First-principles data

## GaAs, vacancy–Sn defect pair (V_Ga–Sn_Ga), charge 0, spin 1, about Cs symmetry, nucleus: As with 3 Ga at 2.44 to 2.46 Å, 3.71 Å from the atom with the most spin, mean of 2 alike
PBEsol on HSE06 geometries results
remark: probably depends on the cell's size; rough, as it's sensitive to the k-mesh
eQV_zz/h at the ⁷⁵As nucleus: 17.4 MHz

## GaN, Li–As defect pair (Li_Ga–As_N), charge +1, spin 1/2, about C1 symmetry, nucleus: As with 1 N at 2.01 Å, 1 Li at 2.32 Å and 2 Ga at 2.41 to 2.46 Å, part of the defect and with the most spin
r2SCAN on HSE06 geometries results
remark: a lower, rearranged state exists
eQV_zz/h at the ⁷⁵As nucleus: -230 MHz
Voronoi atomic spin population ρ: 0.372 electrons